OH⁻-induced rupture of the Ge–Ge bond in the model SiGe cluster Ge(SiH3)2(OH)-GeH3 in water, 3 further explicit waters, etchant at 1 mol/L, associative path
functional: PBE0-D3(BJ)/SMD//B3LYP-D4
remark: this method missed its lab check
Gibbs energy of the second transition state relative to the separated reactants (Ge-Ge breaks, 25 °C): 72.8 kJ/mol

cleavage of the Ge–Ge bond in Ge(GeH3)(OH)2-GeH3 (Ge cluster model) by HF in aqueous solution, 2 further explicit waters, etchant at 1 mol/L, direct path with no adduct
functional: LC-ωPBE-D3(BJ)/SMD//B3LYP-D4
remark: this method missed its lab check; in ωB97M-V/SMD it lies below a neighboring minimum, so is no barrier from that side
Gibbs energy of the second transition state relative to the separated reactants (H transfer, 25 °C): 138.3 kJ/mol

the aqueous cleavage of the Si-Ge bond of SiH3-GeH3 (a cluster model of SiGe) by water (helped by H3PO4), 3 further explicit waters, etchant at 1 mol/L, direct path with no adduct
functional: PBE0-D3(BJ)/SMD//B3LYP-D4
remark: this method missed its lab check; in ωB97M-V/SMD it lies below a neighboring minimum, so is no barrier from that side
Gibbs energy of the second transition state relative to the separated reactants (2 H transfers, 25 °C): 99.9 kJ/mol

reaction in which HF2⁻, accompanied by NH4⁺, splits the Si–N bond of the silicon nitride model fragment Si(NH2)3-NH2 in an aqueous medium, 3 further explicit waters, etchant at 1 mol/L, its parts already together, associative path
functional: ωB97M-V/C-PCM//B3LYP-D4
remark: this method missed its lab check
Gibbs energy of the second transition state relative to the separated reactants (H transfer, 25 °C): -13.5 kJ/mol
Gibbs energy of the third intermediate relative to the separated reactants (adduct, 25 °C): -28.1 kJ/mol

splitting of the silicon model compound SiH(SiH3)2-SiH3 at the Si-Si bond by the F⁻ anion in water, no further explicit waters, etchant at 1 mol/L, associative path
functional: ωB97M-V/C-PCM//B3LYP-D4
remark: this method missed its lab check; no saddle was found, so a constrained structure stands in for it; with so few waters the separated reactants lie too high, so the etchant seems too reactive
Gibbs energy of the second transition state relative to the separated reactants (Si-Si breaks, 25 °C): 37.5 kJ/mol

HF-mediated Si–O bond scission in the SiO2 model cluster Si(OH)2F-OSi(OH)3 in water, 1 further explicit water, etchant at 1 mol/L, associative path
functional: PBE0-D3(BJ)/SMD//B3LYP-D4
remark: this method missed its lab check; in ωB97M-V/SMD it lies below a neighboring minimum, so is no barrier from that side
Gibbs energy of the second transition state relative to the separated reactants (H transfer, 25 °C): 26.7 kJ/mol

Hf–O bond breaking mediated by two HF in the HfO2 model compound Hf(OH)3-OHf(OH)3 in water, 3 further explicit waters, etchant at 1 mol/L, its parts already together, a path on which the metal first binds the new group
functional: PBE0-D3(BJ)/SMD//B3LYP-D4
remark: this method missed its lab check; includes the metal's uptake of water; the metal may hold too few waters; forms with a further bridge, which can be much lower, were left out
Gibbs energy of the second transition state relative to the separated reactants (Hf-F forms, 25 °C): -94.1 kJ/mol

aqueous cleavage of the Ti-N bond of Ti(OH)3-NHTi(OH)3 (a cluster model of the oxidised surface of a nitride of Ti) by acetic acid, 3 further explicit waters, etchant at 1 mol/L, a path on which the metal first binds the new group
functional: ωB97M-V/SMD//B3LYP-D4
remark: this method missed its lab check; no saddle was found, so a constrained structure stands in for it; includes the metal's uptake of water; the metal may hold too few waters; forms with a further bridge, which can be much lower, were left out
Gibbs energy of the second transition state relative to the separated reactants (Ti-N breaks, 25 °C): -28.7 kJ/mol

Si-Si cleavage by HF2⁻(aq) in silicon modeled as the SiH3-SiH3 cluster, 2 further explicit waters, etchant at 1 mol/L, associative path
functional: r²SCAN-D4/SMD//B3LYP-D4
remark: this method missed its lab check; no saddle was found, so a constrained structure stands in for it
Gibbs energy of the second transition state relative to the separated reactants (Si-Si breaks, 25 °C): 98.3 kJ/mol

aqueous cleavage of the Ge-Ge bond of Ge(OGeH3)(GeH3)2-GeH3 (a cluster model of germanium under its native oxide) by HF, 3 further explicit waters, etchant at 1 mol/L, direct path with no adduct
functional: r²SCAN-D4/SMD//B3LYP-D4
remark: this method missed its lab check; in ωB97M-V/SMD it lies below a neighboring minimum, so is no barrier from that side
Gibbs energy of the second transition state relative to the separated reactants (H transfer, 25 °C): 115.8 kJ/mol

aqueous cleavage of the Si-Sb bond of SiH2(OH)-SbH2 (a cluster model of antimony-doped silicon) by acid hydrolysis with H3O⁺, 3 further explicit waters, etchant at 1 mol/L, associative path
functional: ωB97M-V/SMD//B3LYP-D4
remark: this method missed its lab check; no saddle was found, so a constrained structure stands in for it; probably too high, as the hydronium must stay beside the bond
Gibbs energy of the second transition state relative to the separated reactants (Si-O forms, 25 °C): 97.3 kJ/mol

HCl-mediated Al–O bond scission in the Al2O3 model cluster Al(OH)2(H2O)-OAl(OH)2(H2O) in water, 3 further explicit waters, etchant at 1 mol/L, its parts already together, a path on which the metal first binds the new group
functional: DLPNO-CCSD(T)/CBS//B3LYP-D4 plus ωB97M-V/SMD solvation
remark: this method missed its lab check; the vibrations don't confirm a saddle; includes the metal's uptake of water; the metal may hold too few waters; forms with a further bridge, which can be much lower, were left out
Gibbs energy of the second transition state relative to the separated reactants (Al-O breaks, 25 °C): -3.8 kJ/mol

the aqueous oxidation of the Ge-Si bond of GeH2F-SiH3 (a cluster model of SiGe) by HO2⁻, 3 further explicit waters, etchant at 1 mol/L, multistep oxidation
functional: ωB97M-V/C-PCM//B3LYP-D4
remark: this method missed its lab check; the vibrations don't confirm a saddle
Gibbs energy of the second transition state relative to the separated reactants (Si-O forms and Ge-O breaks, 25 °C): 10.5 kJ/mol

the aqueous cleavage of the Ti-O bond of Ti(OH)3-OTi(OH)3 (a cluster model of TiO2) by oxalic acid, 3 further explicit waters, etchant at 1 mol/L, a path on which the metal first binds the new group
functional: ωB97M-V/C-PCM//B3LYP-D4
remark: this method missed its lab check; no saddle was found, so a constrained structure stands in for it; includes the metal's uptake of water; the metal may hold too few waters; forms with a further bridge, which can be much lower, were left out
Gibbs energy of the second transition state relative to the separated reactants (Ti-O forms, 25 °C): -0.8 kJ/mol

the aqueous cleavage of the Si-N bond of Si(CH3)(OH)2-NHSiH3 (a cluster model of SiCN) by H2F3⁻, 3 further explicit waters, etchant at 1 mol/L, associative path
functional: ωB97M-V/C-PCM//B3LYP-D4
remark: this method missed its lab check; in ωB97M-V/SMD it lies below a neighboring minimum, so is no barrier from that side
Gibbs energy of the second transition state relative to the separated reactants (Si-N breaks, 25 °C): 10.7 kJ/mol

the aqueous cleavage of the Si-N bond of Si(OH)3-N(CH3)SiH3 (a cluster model of SiCN) by water (helped by H3PO4), 3 further explicit waters, etchant at 1 mol/L, associative path
functional: PBE0-D3(BJ)/SMD//B3LYP-D4
remark: this method missed its lab check; in ωB97M-V/SMD it lies below a neighboring minimum, so is no barrier from that side
Gibbs energy of the second transition state relative to the separated reactants (H transfer, 25 °C): 12.3 kJ/mol
Gibbs energy of the third transition state relative to the separated reactants (Si-N breaks, 25 °C): 20.3 kJ/mol